{"formula": "amorphous InGaZnO4 (cooled at 270 K/ps)", "case": "Ga atom (bonded to 4 O at 1.82 to 1.88 Å), defect-free, quenched sample 3", "xc": "LAK on r2SCAN geometries", "remark": "such values missed their lab check; a learned potential made the glass", "quadrupole coupling C_Q of ⁷¹Ga [MHz]": -16.2}